[LAK on r2SCAN geometries] amorphous 2:1:3 indium-gallium-zinc oxide, Zn atom (bonded to 4 O; 3.43 Å from the defect) at interstitial H (charge -1; as a hydroxyl; nearest metals Zn at 2.3 Å, In at 2.5 Å, Zn at 2.6 Å, In at 2.8 Å and In at 2.8 Å) (remark: such values missed their lab check; a learned potential made the glass; it may ionize in a larger cell; metals trap two of the electrons, and in HSE06 such forms are almost never as stable as charge +1): C_Q (e²qQ/h) of ⁶⁷Zn = 12.7 MHz
[r2SCAN] amorphous Ga-Zn oxide (Ga:Zn = 1:5), Zn atom (bonded to 4 O; to 5 O without the defect; 3.94 Å from the defect) at an O vacancy holding one H (charge +1; as H on metal; the missing O was bonded to 2 Ga and 1 Zn; nearest metals Ga at 1.7 Å, Zn at 2.0 Å, Ga at 2.9 Å, Zn at 3.1 Å and Ga at 3.4 Å) (remark: such values missed their lab check; a learned potential made the glass): C_Q (e²qQ/h) of ⁶⁷Zn = -23.2 MHz, η (EFG) = 0.81
[LAK on r2SCAN geometries] amorphous ternary oxide containing gallium and zinc in a mole ratio of 1 to 2, Zn atom (bonded to 4 O; 3.92 Å from the defect) at an O vacancy with one H 2.6 Å away (charge -1; as H on metal; the missing O was bonded to 4 Zn; the metals nearest to the vacant site are Zn at 1.5 Å, Zn at 1.6 Å, Zn at 1.8 Å, Zn at 2.1 Å and Zn at 3.5 Å) (remark: such values missed their lab check; a learned potential made the glass; metals trap two of the electrons, and in HSE06 such forms are almost never as stable as charge +1): C_Q (e²qQ/h) of ⁶⁷Zn = 36.7 MHz
[LAK on r2SCAN geometries] amorphous ternary oxide containing gallium and zinc in a mole ratio of 1 to 1, Zn atom (bonded to 4 O; 2.61 Å from the defect) at interstitial H (charge -1; as a hydroxyl; nearest metals Zn at 2.3 Å, Zn at 2.5 Å, Zn at 2.6 Å, Zn at 2.6 Å and Ga at 2.8 Å) (remark: such values missed their lab check; a learned potential made the glass; metals trap two of the electrons; the sign means little, as η is near 1): C_Q (e²qQ/h) of ⁶⁷Zn = 26.8 MHz